Simulation summary

* monoclinic InSe, [010]–[100] shear strain: +3.38%: optB88-vdW calculated energy band gap 0.6 eV; vs expt.: unstrained InSe (ε and β): band gap 1.25 eV (298 K, direct, approximate)